According to r2SCAN on r2SCAN+rVV10 geometries, a surface Al atom (bonded to F and 4 O, and to F of the adsorbate; 3.4 Å below the adsorbate-free surface's top heavy atom) beside reacted SiF4 (split into F3Si (on Al, F and O) and F (on Al)) on amorphous Al2O3 with 7.2 F per nm² (coverage 0.90 per nm²) (remark: one small patch, and a learned potential made the glass; the surface is metastable, as it has a lower form; other products may be lower) has a Bader charge of Al (ground state) of 2.53 e and a Bader charge of Al (with the core hole, counting its charge) of 3.02 e.